pentatitanium trisilicide (space group P6$_3$/mcm, no. 193), interstitial Ar diffusion, at the highest saddle for diffusion along [001], Ar next to 3 Ti
functional: DFT-r2SCAN
energy ħω of the lower of the two Ar modes transverse to the diffusion path (frozen lattice): 41 meV
higher Ar vibrational frequency ħω normal to the jump path in a rigid host lattice: 42 meV